DFT results

r²SCAN+rVV10//rev-vdW-DF2 run on Mo((CH3)3CN)2(N(CH3)2)2 adsorbed on Mo(110) precovered with 24.0 B per nm², periodic surface cell of 1.75 square nanometres (remark: the same calculation in rev-vdW-DF2 missed its lab check on clean surfaces; the search may have missed a lower arrangement of the layer; it binds differently on the clean surface) finished: weakening of adsorption relative to the clean surface (positive if weaker) = 1.18 eV
optB88-vdW//rev-vdW-DF2 run on BCl2 on B-precovered Ru(0001) (23.6 B/nm²), periodic surface cell of 1.02 square nanometres (remark: the same calculation in rev-vdW-DF2 missed its lab check on clean surfaces; an adsorbed state may be short-lived; the layer has a lower arrangement that the search missed; the search may have missed a lower arrangement of the layer) finished: weakening of adsorption relative to the clean surface (positive if weaker) = 0.12 eV